{"compound": "Cu₂SiSe₃", "space_group": "Cc", "system": "(010) in-plane biaxial strain of -1.6%", "method": "PET-OMat-S (machine-learned potential)", "volume per atom [Å^3/atom]": 20.8}